Computed values

crystal; system; method; remark; binding energy Eb of the iridium 4f7/2 level with respect to the Fermi energy after calibration to one experimental line [eV]; Ir 4f7/2 CLS relative to the substrate component [eV]
Ir(111)-(2×2)-O (θ = 1/4, fcc sites); "surface Ir atom (bonded to H and 9 Ir, and to C of the adsorbate; 1.1 Å below the adsorbate-free surface's top heavy atom) beside reacted Ta(NMe2)5 (split into C10H28N5Ta (on Ir and O) and 2 × H (on Ir)), surface coverage 0.98 nm⁻²"; PBEsol ΔSCF on r²SCAN+rVV10 geometries; "its lab check passed, but had no case like this; other products may be lower"; 60.27; -0.54